Relaxed structures from a DFT study of a free-standing (0001) film of 10 cation layers cut from wurtzite (P63mc) ZnO; 2×2 cell, with 2 × (OH⁻ added on the positive face and H⁺ added on the negative face) per 36 Å² cell

They can include metastable forms, forms that only their symmetry keeps from distorting, and reference structures, such as a clean host or a free molecule. Many lattices were held, and may come from another functional. Learned potentials proposed many of the starting structures, and made any amorphous part.

A film (4 H, 42 O and 40 Zn atoms), relaxed in r2SCAN+rVV10:
86
Lattice="6.4613 0 0 3.2307 5.5957 0 0 0 41.3" pbc="T T F"
H 6.486 1.889 7.015
H 4.871 4.687 7.015
O 3.248 1.885 7.961
O 6.468 1.879 7.979
O 4.853 4.677 7.979
O 8.094 4.683 7.96
Zn 4.746 0.885 8.565
Zn 1.725 1.007 8.634
Zn 3.13 3.683 8.565
Zn 6.572 3.805 8.633
O 1.6 0.929 10.569
O 4.847 0.939 10.561
O 3.232 3.737 10.561
O 6.446 3.727 10.569
Zn 3.237 1.875 11.201
Zn 6.444 1.86 11.224
Zn 4.829 4.658 11.224
Zn 8.083 4.673 11.201
O 3.226 1.866 13.169
O 6.458 1.867 13.182
O 4.843 4.664 13.182
O 8.072 4.664 13.169
Zn 1.614 0.936 13.818
Zn 4.839 0.932 13.815
Zn 3.223 3.73 13.814
Zn 6.461 3.733 13.819
O 1.612 0.935 15.781
O 4.842 0.934 15.779
O 3.227 3.732 15.778
O 6.459 3.732 15.782
Zn 3.228 1.867 16.422
Zn 6.458 1.866 16.423
Zn 4.842 4.664 16.421
Zn 8.074 4.665 16.424
O 3.228 1.867 18.385
O 6.459 1.867 18.386
O 4.843 4.665 18.384
O 8.075 4.665 18.387
Zn 1.614 0.934 19.027
Zn 4.843 0.935 19.028
Zn 3.23 3.732 19.028
Zn 6.458 3.733 19.026
O 1.617 0.934 20.991
O 4.842 0.936 20.991
O 3.232 3.731 20.992
O 6.458 3.734 20.99
Zn 3.228 1.868 21.641
Zn 6.462 1.867 21.627
Zn 4.844 4.666 21.641
Zn 8.077 4.665 21.627
O 3.226 1.87 23.607
O 6.462 1.867 23.588
O 4.841 4.668 23.607
O 8.077 4.665 23.588
Zn 4.85 0.933 24.227
Zn 6.465 3.731 24.228
Zn 1.607 0.94 24.253
Zn 3.222 3.738 24.253
O 1.596 0.947 26.22
O 4.856 0.931 26.187
O 3.211 3.745 26.22
O 6.471 3.729 26.188
Zn 3.244 1.86 26.813
Zn 4.859 4.658 26.813
Zn 6.435 1.885 26.88
Zn 8.05 4.682 26.88
O 3.275 1.842 28.77
O 6.421 1.891 28.85
O 4.89 4.639 28.77
O 8.037 4.688 28.85
Zn 1.617 0.933 29.308
Zn 3.232 3.731 29.308
Zn 4.844 0.936 29.587
Zn 6.46 3.734 29.587
O 1.641 0.919 31.236
O 3.257 3.717 31.236
O 4.825 0.946 31.599
O 6.44 3.744 31.599
Zn 3.161 1.907 31.934
Zn 4.777 4.705 31.934
Zn 6.606 1.783 32.205
Zn 8.221 4.581 32.205
O 1.805 2.691 33.334
O 3.42 5.488 33.334
H 1.92 2.624 34.285
H 3.535 5.422 34.285

A film (4 H, 42 O and 40 Zn atoms), relaxed in r2SCAN+rVV10:
86
Lattice="6.4613 0 0 3.2307 5.5957 0 0 0 41.3" pbc="T T F"
H 6.489 1.879 7.011
H 4.873 4.677 7.012
O 3.251 1.874 7.957
O 6.471 1.868 7.975
O 4.856 4.666 7.975
O 8.097 4.672 7.957
Zn 4.748 0.874 8.561
Zn 1.728 0.995 8.63
Zn 3.133 3.672 8.561
Zn 6.574 3.793 8.63
O 1.602 0.924 10.566
O 4.849 0.934 10.557
O 3.234 3.732 10.558
O 6.448 3.722 10.566
Zn 3.239 1.869 11.197
Zn 6.445 1.855 11.22
Zn 4.83 4.653 11.22
Zn 8.085 4.667 11.197
O 3.229 1.864 13.165
O 6.461 1.865 13.178
O 4.846 4.663 13.178
O 8.074 4.662 13.166
Zn 1.617 0.934 13.815
Zn 4.842 0.93 13.812
Zn 3.226 3.728 13.811
Zn 6.463 3.731 13.816
O 1.615 0.933 15.778
O 4.845 0.932 15.776
O 3.23 3.73 15.775
O 6.462 3.73 15.779
Zn 3.231 1.865 16.42
Zn 6.461 1.864 16.42
Zn 4.845 4.663 16.418
Zn 8.077 4.663 16.421
O 3.231 1.864 18.382
O 6.462 1.864 18.384
O 4.845 4.662 18.381
O 8.077 4.662 18.385
Zn 1.616 0.931 19.024
Zn 4.845 0.932 19.025
Zn 3.232 3.729 19.025
Zn 6.46 3.73 19.024
O 1.617 0.928 20.989
O 4.843 0.931 20.989
O 3.233 3.726 20.989
O 6.458 3.729 20.988
Zn 3.229 1.863 21.639
Zn 6.462 1.862 21.624
Zn 4.844 4.661 21.639
Zn 8.077 4.66 21.624
O 3.228 1.861 23.605
O 6.464 1.858 23.586
O 4.844 4.659 23.605
O 8.079 4.656 23.586
Zn 4.852 0.924 24.224
Zn 6.467 3.721 24.225
Zn 1.609 0.931 24.251
Zn 3.225 3.729 24.251
O 1.604 0.928 26.219
O 4.863 0.911 26.184
O 3.219 3.726 26.218
O 6.478 3.709 26.184
Zn 3.252 1.841 26.81
Zn 4.868 4.639 26.81
Zn 6.442 1.865 26.877
Zn 8.057 4.662 26.877
O 3.28 1.823 28.769
O 6.425 1.872 28.844
O 4.895 4.621 28.769
O 8.04 4.67 28.844
Zn 1.626 0.913 29.305
Zn 3.241 3.711 29.305
Zn 4.842 0.921 29.586
Zn 6.458 3.719 29.586
O 1.614 0.916 31.237
O 3.229 3.714 31.237
O 4.881 0.895 31.604
O 6.497 3.693 31.603
Zn 1.701 2.731 31.927
Zn 3.316 5.529 31.927
Zn 3.103 0.056 32.219
Zn 4.719 2.853 32.219
O 3.055 1.95 33.338
O 4.67 4.748 33.338
H 2.935 2.019 34.289
H 4.551 4.817 34.289

A film (4 H, 42 O and 40 Zn atoms), relaxed in r2SCAN+rVV10:
86
Lattice="6.4613 0 0 3.2307 5.5957 0 0 0 41.1" pbc="T T F"
H 6.49 1.888 7.013
H 4.874 4.686 7.013
O 3.255 1.886 7.958
O 6.474 1.88 7.977
O 4.859 4.677 7.977
O 8.101 4.684 7.958
Zn 4.752 0.885 8.564
Zn 1.733 1.007 8.63
Zn 3.137 3.683 8.564
Zn 6.579 3.805 8.63
O 1.603 0.929 10.566
O 4.85 0.939 10.56
O 3.235 3.737 10.56
O 6.449 3.727 10.566
Zn 3.24 1.874 11.2
Zn 6.447 1.86 11.221
Zn 4.832 4.658 11.221
Zn 8.086 4.672 11.2
O 3.229 1.866 13.168
O 6.461 1.867 13.18
O 4.846 4.665 13.18
O 8.075 4.664 13.168
Zn 1.617 0.936 13.819
Zn 4.842 0.932 13.816
Zn 3.227 3.73 13.816
Zn 6.463 3.734 13.819
O 1.617 0.934 15.782
O 4.846 0.933 15.78
O 3.231 3.731 15.78
O 6.463 3.732 15.782
Zn 3.232 1.866 16.425
Zn 6.462 1.866 16.422
Zn 4.847 4.664 16.422
Zn 8.078 4.664 16.425
O 3.233 1.865 18.388
O 6.465 1.866 18.385
O 4.849 4.664 18.385
O 8.079 4.663 18.388
Zn 1.617 0.932 19.028
Zn 4.851 0.934 19.027
Zn 3.235 3.731 19.027
Zn 6.463 3.73 19.028
O 1.616 0.93 20.992
O 4.852 0.932 20.99
O 3.237 3.73 20.99
O 6.462 3.728 20.992
Zn 3.234 1.863 21.625
Zn 6.465 1.865 21.641
Zn 4.85 4.663 21.641
Zn 8.08 4.661 21.625
O 3.237 1.861 23.586
O 6.467 1.866 23.607
O 4.852 4.664 23.607
O 8.083 4.658 23.586
Zn 1.627 0.937 24.247
Zn 4.846 0.924 24.232
Zn 3.231 3.722 24.232
Zn 6.473 3.735 24.247
O 1.639 0.949 26.215
O 4.846 0.913 26.192
O 3.231 3.71 26.192
O 6.485 3.747 26.215
Zn 6.452 1.863 26.806
Zn 4.836 4.661 26.806
Zn 3.268 1.866 26.888
Zn 8.114 4.663 26.888
O 6.407 1.87 28.759
O 4.791 4.668 28.759
O 3.294 1.856 28.862
O 8.14 4.654 28.862
Zn 1.595 0.957 29.317
Zn 6.441 3.754 29.317
Zn 4.889 0.906 29.58
Zn 3.274 3.703 29.58
O 1.503 1.043 31.233
O 6.349 3.841 31.233
O 4.92 0.86 31.611
O 3.305 3.658 31.611
Zn 6.473 2.031 32.023
Zn 4.858 4.829 32.023
Zn 3.163 1.698 32.092
Zn 8.009 4.496 32.092
O 2.546 0.313 33.467
O 7.392 3.111 33.467
H 7.948 2.626 34.087
H 6.332 5.424 34.087
